DFT results

formula	case	functional	remark	harmonic frequency of the defect's highest localized mode with the host clamped [1/cm]	Bader charge on that F atom [e]
F at an interstitial site in amorphous Ga-Zn oxide (Ga:Zn = 2:1 at. ratio)	q = -1, Zn–F–Ga bridging fluoride, 1.97 Å to Zn and 2.09 Å to Ga	r²SCAN	a learned potential made the glass	436	-0.81